First-principles data

[r2SCAN on HSE06 geometries] diamond-cubic germanium, defect pair of a substitutional N atom and a substitutional Al atom (N_Ge–Al_Ge), at the measured lattice, charge -1, spin 1/2, about Cs symmetry, nucleus: Ge with 4 Ge at 2.45 Å, 6.22 Å from the atom with the most spin (remark: this charge is never the stable one; the isotropic part lacks core polarization): isotropic hyperfine coupling A_iso of the ⁷³Ge nucleus = -11.2 MHz, ⁷³Ge anisotropic hf coupling A_aniso (A∥ = A_iso + 2A_aniso) = -0.95 MHz
[r2SCAN on HSE06 geometries] rutile GeO2 (P42/mnm), Fe on Ge's site, charge +1, spin 3/2, about D2h symmetry, nucleus: Ge with 6 O at 1.86 to 1.90 Å, 2.89 Å from the atom with the most spin, mean of 2 alike (remark: the isotropic part lacks core polarization): isotropic hyperfine coupling A_iso of the ⁷³Ge nucleus = -4.06 MHz, ⁷³Ge anisotropic hf coupling A_aniso (A∥ = A_iso + 2A_aniso) = -0.33 MHz